Computed values

r2SCAN meta-GGA gives In3Ga8Sn in R3m a mean Bader charge (In) of 0.22 e, a mean Bader charge (Ga) of -0.09 e and a mean Bader charge (Sn) of 0.10 e. r2SCAN meta-GGA predicts that LaEuPd4Si4 in P4/mmm has a mean Bader charge (La) of 1.59 e, a mean Bader charge (Eu) of 1.43 e, a mean Bader charge (Pd) of -0.75 e and a mean Bader charge (Si) of 0.00 e. r2SCAN+U gives Na2CuFeO4 in P2/m a mean Bader charge (Na) of 0.86 e, a mean Bader charge (Cu) of 1.37 e, a mean Bader charge (Fe) of 1.88 e and a mean Bader charge (O) of -1.24 e. r2SCAN meta-GGA gives NaInF4 in P3_1 a mean Bader charge (Na) of 0.92 e, a mean Bader charge (In) of 2.22 e and a mean Bader charge (F) of -0.78 e. r2SCAN meta-GGA gives NiPd4Al in Cmmm a mean Bader charge (Ni) of 0.20 e, a mean Bader charge (Pd) of -0.55 e and a mean Bader charge (Al) of 1.99 e. r2SCAN meta-GGA predicts that BaPt3P2 in C2/m has a mean Bader charge (Ba) of 1.41 e, a mean Bader charge (Pt) of -0.49 e and a mean Bader charge (P) of 0.02 e. r2SCAN meta-GGA predicts that Ba2Pt3AuGa4 in P-4m2 has a mean Bader charge (Ba) of 1.31 e, a mean Bader charge (Pt) of -1.21 e, a mean Bader charge (Au) of -0.79 e and a mean Bader charge (Ga) of 0.45 e. r2SCAN meta-GGA gives BaNiZn2 in Cmcm a mean Bader charge (Ba) of 1.11 e, a mean Bader charge (Ni) of -0.60 e and a mean Bader charge (Zn) of -0.25 e. r2SCAN+rVV10 gives C20H20N4 in P-1 a mean Bader charge (C) of 0.19 e, a mean Bader charge (H) of 0.04 e and a mean Bader charge (N) of -1.18 e. r2SCAN meta-GGA gives Cs2TiO2S in Cmcm a mean Bader charge (Cs) of 0.81 e, a mean Bader charge (Ti) of 2.15 e, a mean Bader charge (O) of -1.26 e and a mean Bader charge (S) of -1.26 e. r2SCAN meta-GGA predicts that Sr2NiPt4Ga3 in P-4m2 has a mean Bader charge (Sr) of 1.42 e, a mean Bader charge (Ni) of 0.10 e, a mean Bader charge (Pt) of -1.10 e and a mean Bader charge (Ga) of 0.49 e. r2SCAN+rVV10 predicts that BaPd2Sb2 in P2_1/m has a mean Bader charge (Ba) of 1.28 e, a mean Bader charge (Pd) of -0.60 e and a mean Bader charge (Sb) of -0.04 e. r2SCAN+U gives Cu2V6O15 in P-1 a mean Bader charge (Cu) of 1.01 e, a mean Bader charge (V) of 2.27 e and a mean Bader charge (O) of -1.04 e. r2SCAN+rVV10 gives NiIn2Se4 in P1 a mean Bader charge (Ni) of 0.65 e, a mean Bader charge (In) of 1.10 e and a mean Bader charge (Se) of -0.71 e. r2SCAN meta-GGA predicts that WC-type NbN in P-6m2 has a mean Bader charge (Nb) of 1.59 e and a mean Bader charge (N) of -1.59 e. r2SCAN meta-GGA gives LaNiIrAl5 in Imm2 a mean Bader charge (La) of 1.50 e, a mean Bader charge (Ni) of -3.53 e, a mean Bader charge (Ir) of -4.65 e and a mean Bader charge (Al) of 1.34 e. r2SCAN meta-GGA gives Er3Pd20P6 in Fm-3m a mean Bader charge (Er) of 1.76 e, a mean Bader charge (Pd) of -0.24 e and a mean Bader charge (P) of -0.08 e. r2SCAN meta-GGA predicts that FeRh4Zn2Ga in P4/mmm has a mean Bader charge (Fe) of 0.76 e, a mean Bader charge (Rh) of -0.58 e, a mean Bader charge (Zn) of 0.46 e and a mean Bader charge (Ga) of 0.63 e. r2SCAN meta-GGA gives TiTa5C4 in C2/m a mean Bader charge (Ti) of 1.76 e, a mean Bader charge (Ta) of 1.24 e and a mean Bader charge (C) of -1.99 e. r2SCAN+rVV10 predicts that CsGaSe2-mC64 has a mean Bader charge (Cs) of 0.80 e, a mean Bader charge (Ga) of 1.08 e and a mean Bader charge (Se) of -0.94 e. r2SCAN meta-GGA predicts that NiPd9Zn2 in P4/mmm has a mean Bader charge (Ni) of 0.38 e, a mean Bader charge (Pd) of -0.17 e and a mean Bader charge (Zn) of 0.57 e. r2SCAN meta-GGA predicts that ScNi4Ga in F-43m has a mean Bader charge (Sc) of 1.57 e, a mean Bader charge (Ni) of -0.43 e and a mean Bader charge (Ga) of 0.14 e. r2SCAN meta-GGA gives Y2PtSe in R-3m a mean Bader charge (Y) of 1.80 e, a mean Bader charge (Pt) of -2.12 e and a mean Bader charge (Se) of -1.49 e. r2SCAN meta-GGA predicts that Hf2ZrPt in P4/mmm has a mean Bader charge (Hf) of 0.73 e, a mean Bader charge (Zr) of 0.46 e and a mean Bader charge (Pt) of -1.92 e.